Computed values

* Zn5S4Se in R3m, rhombohedral, external pressure of 3 GPa: Stillinger-Weber (force field) atomic volume 19.8 Å^3/atom
* SnSi3O8 in P3, trigonal, +1.5% equibiaxial strain in (0001): PBEsol a-axis lattice constant 5.278 angstrom, length of lattice vector c 8.986 angstrom, crystallographic density D_x 2.535 g/cm³, mean NN distance 1.643 angstrom, shortest O–neighbor distance in the first coordination shell 1.609 angstrom, first-shell O bond distance (max.) 1.632 angstrom
* BaSiN2 in P3m1: WC (remark: doubtful: it includes the strain energy of another functional's geometry) ΔH_f -0.37 eV per atom
* Al10WNb in R-3, rhombohedral, ε_[0001] = -1%, uniaxial: rSCAN electronic density of states near the Fermi level (within about 0.4 eV) 0.190 states/eV per atom
* ScBiPbTe4 in I-4m2, tetragonal: PBEsol atomic volume 33.4 Å^3/atom
* Pd6ScNaO8 in Pm-3, cubic: PBE (remark: doubtful) polycrystalline longitudinal elastic wave velocity v_l 5.618 km/s, transverse acoustic velocity v_T in polycrystalline form 2.585 km/s, θ_D from the mean sound velocity 377.6 K
* ScGa2B3P6 in P3m1, trigonal: rev-vdW-DF2 calculated bandgap energy 0.00 eV
* LaYO3 in P3m1, at 10 GPa: PBE0@PBE calculated bandgap energy 6.62 eV